Calculated properties

Cs2RbFeF6 (Fm-3m), (110) surface, 13.0 Å film by r2SCAN+rVV10 => electron affinity 3.3 eV
ordered PbSe0.5Te0.5 (100) (Pmn21), 11.4-Å-thick slab by r²SCAN => electron affinity 4.0 eV
Ca2Hf3O8 (110) (C2/m), 10.9-Å-thick slab by N12 => electron affinity 1.9 eV
TlPtAsO6 (11-20) (P312), 7.6-Å-thick slab by r²SCAN => electron affinity 6.7 eV
Mg2CdZnSe4 (Cm), (010) surface, 8.3 Å film by DFT-LDA => electron affinity 4.1 eV
cubic lithium sulphide (110), 10.1-Å-thick slab by GGA-PBEsol => electron affinity 2.0 eV
NaTl2CrCl6 (10-10) (P-3m1), 11.9-Å-thick slab by HSE12s => electron affinity 3.4 eV
Nb3TeCl7 (P-3m1), sheet, 1 layer by r2SCAN+D3(BJ) (remark: doubtful) => electron affinity 4.7 eV
chromium trichloride, 2D sheet by PBEsol+SOC => electron affinity 4.7 eV
hafnium tungstate (P-3m1), 2D sheet, 2-layer stack by HISS => electron affinity 4.8 eV
scandium vanadate (010) (P2/c), 5.2-Å-thick slab by r2SCAN+rVV10 => electron affinity 4.9 eV
KPdH (100) (Cmcm), 5.4-Å-thick slab by DFT-LDA => electron affinity 2.2 eV